Formula, Symmetry, Case, Functional, Remark, Result, observed
hafnon (HfSiO4), -, "N-for-O substitution, total magnetic moment 2 μB for q = +3 and 1 μB for q = +2, metastable configuration at q = +2", HISS, one charge is never the lowest (negative U); the same atoms are lower as another defect; the spin is unsure; this method missed its lab check, (2+/3+) CTL above the VBM 2.22 eV; (2+/3+) CTL below the CBM 5.98 eV, -
α-Al2O3, R-3c, "interstitial Pt, net spin 1 μB at charge -1 and 0 μB at charge -2, in a metastable form at charge -2", r²SCAN, one charge is never the lowest (negative U); this method missed its lab check, (2−/1−) CTL above the VBM 5.14 eV; (2−/1−) CTL below the CBM 2.01 eV, -
polar orthorhombic HfO2, "Pca21, No. 29", "La–H defect pair (La(Hf)–H(i)), most stable geometry for each charge state", HSE, not checked against measurements, (2−/0) CTL above the VBM 3.92 eV; pressure derivative of the (0/-2) level position above the valence-band maximum 4 meV/GPa; pressure coefficient of the energy separation from the (0/-2) level up to the CBM 5 meV/GPa, -
Al4Sb3As, "P-43m, No. 215", "Bi-for-Al substitution, ordered alloy", G₀W₀@r2SCAN + r2SCAN+rVV10 relaxation energies, "spin-orbit coupling matters here, and is left out; a charge may not be stable; not converged with the cell's size; not checked against measurements", (1+/2+) CTL above the VBM 0.22 eV, -
Ge4SeS3, "P-1, No. 2", "As-for-S substitution, ordered alloy, Wyckoff position 2i, coordinated by 3 Ge at an average distance of 2.44 Å", HSE, a charge may not be stable; not checked against measurements, (0/1+) CTL above the VBM 0.11 eV; (0/1+) CTL below the CBM 1.53 eV; (1−/0) CTL above the VBM 0.23 eV; (1−/0) CTL below the CBM 1.41 eV, -
4H-SiC, "P63mc, No. 186", "As–C defect pair (As(Si)–C(i)), most stable geometry for each charge state", DD-r2SCAN, the spin is unsure; the pair may not be bound; its two charges lie on unlike sites or axes; not checked against measurements, (0/1+) CTL above the VBM 1.95 eV; pressure derivative of the (+1/0) level position above the valence-band maximum -8 meV/GPa; pressure coefficient of the energy separation from the (+1/0) level up to the CBM 11 meV/GPa, -
quartz (SiO2), "P3221, No. 154", "F–vacancy defect pair (F(O)–V(O)), total magnetic moment 0 μB for q = +3 and 1 μB for q = +2, metastable configuration at q = +2", HSE, one charge is never the lowest (negative U); the pair isn't bound at some charges; an unsure charge correction, (2+/3+) CTL above the VBM 3.23 eV; (2+/3+) CTL below the CBM 4.59 eV, -
monoclinic ZrO2, P21/c, "Cl on O's site next to Sc on Zr's site, in its lowest form at each charge", HSE, not checked against measurements, (1−/0) CTL above the VBM 5.02 eV; pressure derivative of the (0/-1) level position above the valence-band maximum 8 meV/GPa; pressure coefficient of the energy separation from the (0/-1) level up to the CBM -11 meV/GPa, -
tetragonal BaTiO3, P4mm, Ag on Ba's site, HSE, the perfect host is probably unstable at 0 K; less sure for a partly filled d or f shell; the host's gap is unsure, (1−/1+) CTL above the VBM 0.91 eV; (1−/1+) CTL below the CBM 2.44 eV, -
beta-Ga2O3, -, "P-for-O substitution, O site with Ga coordination number 3 and average bond distance 1.91 Å, supercell moment 1 μB for charge +2, 0 μB for charge +1, metastable atomic arrangement for charge +1", HSE, one charge is never the lowest (negative U), (1+/2+) CTL above the VBM 2.13 eV; (1+/2+) CTL below the CBM 2.08 eV, -
sphalerite (ZnS), -, In-for-Zn substitution, DD-RSH-CAM, a lower state may be missing; a charge may not be stable; this method missed its lab check, (0/1+) CTL above the VBM 3.70 eV; (0/1+) CTL below the CBM 0.39 eV; (1−/0) CTL above the VBM 3.76 eV; (1−/0) CTL below the CBM 0.34 eV, "ZnS (phase not stated): defect level below the conduction band 0.5 eV (for In, donor, on Zn site)"
beta-YF3, -, Ar at an interstitial site, DD-RSH-CAM, the carriers may be the host's own; a lower state may be missing; a charge may not be stable; the host's gap may be too wide; this method missed its lab check, (2−/0) CTL above the VBM 11.49 eV; (2−/0) CTL below the CBM 2.03 eV; (4−/2−) CTL above the VBM 12.27 eV; (4−/2−) CTL below the CBM 1.25 eV, -
GaAs, -, "Zn–vacancy defect pair (Zn(Ga)–V(As)), total magnetic moment 0 μB for q = 0 and 1 μB for q = -1, metastable configuration at q = 0", r²SCAN, one charge is never the lowest (negative U); this method missed its lab check, (1−/0) CTL above the VBM 0.81 eV; (1−/0) CTL below the CBM 0.14 eV, -
cubic Y2O3, Ia-3, "Ni on Y's site, on the Y site with 6 O neighbours at a mean 2.28 Å, net spin 2 μB at charge -1 and 1 μB at charge -2, in a metastable form at charge -2", r²SCAN, this method missed its lab check, (2−/1−) CTL above the VBM 4.06 eV; (2−/1−) CTL below the CBM 0.61 eV, -
HfZrO4, "Pc, No. 7", "N at an interstitial site, total magnetic moment 1 μB for q = +2 and 0 μB for q = +1, metastable configuration at q = +1", DD-r2SCAN, -, (1+/2+) CTL above the VBM 1.92 eV; (1+/2+) CTL below the CBM 4.41 eV, -
Si, -, "Se–Sn defect pair (Se(Si)–Sn(Si)), most stable geometry for each charge state", r²SCAN, -, (0/1+) CTL above the VBM 0.62 eV; pressure derivative of the (+1/0) level position above the valence-band maximum -10 meV/GPa; pressure coefficient of the energy separation from the (+1/0) level up to the CBM -8 meV/GPa, -